Computed values

C$_{2}$H$_{5}$(ads) → C$_{2}$H$_{4}$(ads) + H(ads) on Si-terminated TaSi$_{2}$(10$\bar{1}$2) by optB88-vdW//rev-vdW-DF2 (remark: not checked against measurements) -> ΔE$_{rxn}$ (species adsorbed separately) 0.36 eV
elementary step Ni(CH$_{2}$CHCH$_{2}$)$_{2}$* + * → Ni(CH$_{2}$CHCH$_{2}$)* + CH$_{2}$CHCH$_{2}$* on Ni(111) by r²SCAN+rVV10//rev-vdW-DF2 (remark: this method puts whole depositions too far uphill) -> ΔE$_{rxn}$ (species adsorbed separately) -0.11 eV
reaction MoCp2* + O* → Mo(Cp)* + cyclo[CH(O)CHCHCHCH]* on Mo(110) by r²SCAN+rVV10//rev-vdW-DF2 (remark: this method puts whole depositions too far uphill) -> ΔE$_{rxn}$ (species adsorbed separately) 1.64 eV
As$_{2}$Se$_{3}$ in the amorphous state, reaction As-Se + H2O → As-OH + H-Se of one molecule with one As-Se bond, min. found across such bonds by rev-vdW-DF2 on r²SCAN+rVV10 geometries (remark: the same calculation in r2SCAN+rVV10 missed its lab check on reaction energies; a learned potential made the glass; includes a lasting rearrangement of the glass) -> overall reaction energy from the free gas molecule and guest-free glass to the product (negative if downhill) 0.31 eV
*TiBr$_{2}$ → *TiBr + *Br on the N/Ti-terminated TiN(100) facet by r²SCAN+rVV10//rev-vdW-DF2 (remark: this method puts whole depositions too far uphill) -> ΔE$_{rxn}$ (species adsorbed separately) 1.21 eV
Si0.5Ge0.5(100)-(2×1), with one H on each dimer atom, etch step F2(g) → F (on a further Si) + F (on its neighbour Ge and the site's own Ge), with the surface's Ge-Ge (the named bond) parted (the first reaction of F2 near the Ge-Ge back bond of (*Ge)2(*SiH)GeH), 1.22 nm² cell by r²SCAN+rVV10 (remark: not checked against measurements; one random arrangement of the alloy) -> reaction energy with the separated reactants as the zero of energy -5.19 eV
surface step cyclo[CH(SiH$_{3}$)CHCHCHCH]* → (Cp)* + SiH$_{3}$* on the Si-terminated C54-TiSi$_{2}$(111) surface by RPBE//rev-vdW-DF2 (remark: not checked against measurements; the surface itself rearranges) -> ΔE$_{rxn}$ (species adsorbed separately) -0.37 eV
W(110) surface covered by half a monolayer of oxygen on triply coordinated sites in a (2×1) pattern, reaction BuSH → SBu* + H* (by S-H scission, on the surface's metal atoms; BuSH = butanethiol), surface cell area 1.13 nm² by RPBE//r²SCAN+rVV10 (remark: not checked against measurements) -> energy change from isolated reactants to adsorbed products, surface annealed -1.21 eV
methylated a-SiO$_{2}$ representing SiOCH, with surface densities of 2.8 nm⁻² for Si-CH$_{3}$ and 1.4 nm⁻² for OH, reaction O-H* + GeCl4 → O-GeCl3* + HCl, surface cell area 1.45 nm² by ωB97M-V//r²SCAN+rVV10 (remark: not checked against measurements; one patch of a glass that a learned potential made; the slab may have a lower form) -> energy change of reaction from isolated reactants to adsorbed products -0.31 eV, reaction energy from the separated reactants to the separated products -0.02 eV, energy cost of desorbing the volatile by-product 0.29 eV
the reaction cyclo[C(CH3)(SiCl2)CHCHCHCH]* → cyclo[C(CH3)(SiCl)CHCHCHCH]* + Cl* on Sc/Si-terminated ScSi(010) (axes c < a < b) by r²SCAN+rVV10//rev-vdW-DF2 (remark: not checked against measurements; the program warned about an electronic state) -> ΔE$_{rxn}$ (species adsorbed separately) 0.18 eV
step-and-terrace 4H-SiC(000$\bar{1}$) surface, H-covered, with a step height of one bilayer, reaction Cl(g) + H* → HCl(g) (abstraction by a radical) at a surface Si atom at a step's edge, 2.62 nm² supercell by RPBE//r²SCAN+rVV10 (remark: not checked against measurements; a carrier lies partly on the slab's underside) -> reaction energy from separated reactants to separated products -0.81 eV
amorphous Si2N2O with 1.7 NH2, 3.4 OH and 3.4 NH per nm², reaction PH3 → PH2* + H* (with the H going to the surface's N or O, opening one of the surface's Si-N bonds), 1.18 nm² cell by ωB97M-V//r²SCAN+rVV10 (remark: not checked against measurements; its edge-sharing tetrahedra may be unusually reactive; one patch of a glass that a learned potential made; the slab has a lower form) -> energy change of reaction from isolated reactants to adsorbed products 0.21 eV
a-Si$_{3}$N$_{4}$ (4.3 F nm⁻², 4.3 NH nm⁻²), etch step (*N)2SiF2 + FNO(g) → (*N)SiF3 + *N(NO) (FNO breaking the Si-N back bond; once the site has reacted with 1 HF), cleavage of the 1.72 Å bond of the Si initially coordinated by F at 1.58 and 1.58 Å and N at 1.72 and 1.74 Å, cell area 1.16 nm² by rev-vdW-DF2//r²SCAN+rVV10 (remark: not checked against measurements; its edge-sharing tetrahedra may be unusually reactive; one patch of a glass that a learned potential made; one site of one small amorphous model; the surface is metastable, as it has a lower form) -> product energy minus the sum of the isolated reactant energies -0.96 eV
*HN(CH$_{3}$)$_{2}$ → *N(CH$_{3}$)$_{2}$ + *H on the Al/Ir-terminated IrAl(110) facet by RPBE//rev-vdW-DF2 (remark: not checked against measurements) -> ΔE$_{rxn}$ (species adsorbed separately) 0.34 eV
CH$_{3}$OH* → CH$_{2}$OH* + H* on the Si-terminated (10$\bar{1}$1) surface of hexagonal MoSi$_{2}$ by r²SCAN+rVV10//rev-vdW-DF2 (remark: not checked against measurements; the surface itself rearranges) -> ΔE$_{rxn}$ (species adsorbed separately) -0.39 eV
H$_{2}$* + Cl* → HCl* + H* on the Si-terminated PtSi(011) surface (b < a < c) by optB88-vdW//rev-vdW-DF2 (remark: not checked against measurements) -> ΔE$_{rxn}$ (species adsorbed separately) 0.74 eV